transition-state theory on ωB97M-V//r2SCAN+rVV10 predicts that HfCl4 adsorbed on a full inhibitor layer of ethanol (bound by EtOH + OH* → C2H5O* + H2O; 3.4 per nm²), less one molecule per cell, on amorphous MoO3 with 4.1 OH per nm² (a model of molybdenum's native oxide) (1.46 nm² cell) (remark: not checked against measurements; one patch of a glass that a learned potential made; with estimated vibrations) has a Arrhenius activation energy of molecular desorption (250 °C) of 1.37 eV, a log10 of the rate constant of molecular desorption in s⁻¹ (150 °C) of 1.5, a log10 of the rate constant of molecular desorption in s⁻¹ (250 °C) of 4.6 and a log10 of the rate constant of molecular desorption in s⁻¹ (350 °C) of 6.7. transition-state theory on HSE06-D3(BJ)//r2SCAN+rVV10 gives the reaction O-H* + Ta(NtBu)(NMe2)3 → O-Ta(NHtBu)(NMe2)3* (Ta(NtBu)(NMe2)3 = (tert-butylimido)tris(dimethylamido)tantalum) at a full inhibitor layer of (dimethylamino)trimethylsilane (bound by SiMe3(NMe2) + H* → SiC3H9* + C2H7N; 2.8 per nm²) on amorphous SiO2 film surface with an areal OH density of 4.1/nm² (1.45 nm² periodic slab, gas held at 10 Pa) (remark: not checked against measurements; one patch of a glass that a learned potential made; the product can fall back, so it assumes a further step that takes 1 s; the slab has a lower form; with estimated vibrations) a log10 of the net rate per site in s⁻¹, ignoring competing reactions (150 °C) of -33.2, a log10 of the net rate per site in s⁻¹, ignoring competing reactions (250 °C) of -30.2 and a log10 of the net rate per site in s⁻¹, ignoring competing reactions (350 °C) of -28.1. transition-state theory on r2SCAN+rVV10 gives tetrakis(dimethylamido)hafnium adsorbed on Si0.5Ge0.5(100), with OH on each dimer's Si and H on its Ge, on alternate sides of the row (1.22 nm² cell) (remark: not checked against measurements; one random arrangement of the alloy) a log10 of the rate constant of molecular desorption in s⁻¹ (150 °C) of 11.7. transition-state theory on optB88-vdW//r2SCAN+rVV10 gives the reaction Ru(tmm)(CO)3 → Ru(tmm)(CO)2* + CO* (Ru(tmm)(CO)3 = tricarbonyl(trimethylenemethane)ruthenium) at a full inhibitor layer of acetone (bound by acetone → C3H5O* + ½ H2; 3.4 per nm²) on TiN(100) (clean surface) (1.78 nm² periodic slab, gas held at 10 Pa) (remark: not checked against measurements; from a constrained structure, not a true saddle; its electronic state is in doubt; with estimated vibrations) a Arrhenius activation energy of the reaction from the adsorbed state (250 °C) of 1.48 eV, a log10 of the rate constant of the reaction from the adsorbed state in s⁻¹ (250 °C) of -1.2 and a log10 of the forward rate per site in s⁻¹, ignoring the reverse reaction (250 °C) of -9.8.